At the RPBE on r2SCAN+rVV10 geometries level, a short-circuited Cu(001)/PbZr0.5Ti0.5O3(001)/Cu(001) capacitor with a tetragonal P4mm film (16 cation planes thick, ending in (Zr,Ti)O2 below and PbO above, ordered alloy, fcc Cu strained to fit the film, single domain, polarized toward the top interface) (remark: the same calculation in HSE06 missed its lab check) shows an electron barrier (interface that the polarization points away from) of 1.24 eV, an electron barrier (interface that the polarization points toward) of 0.78 eV, a hole barrier (interface that the polarization points away from) of 1.26 eV and a hole barrier (interface that the polarization points toward) of 1.71 eV.